DFT results

| Crystal | Space group | System | Functional | Calculated VBM–CBM gap [eV] | measured |
|---|---|---|---|---|---|
| SiO2 | #14 | (001)-plane biaxial strain: -3%, cell clamped out of plane | HSE | 7.6 | unstrained SiO2 (hexagonal, P3121): band gap 8.9 eV (direct) |
| Na2MnF6 | P-31m | spins alternating (0001) planes | HSE | 5.6 | - |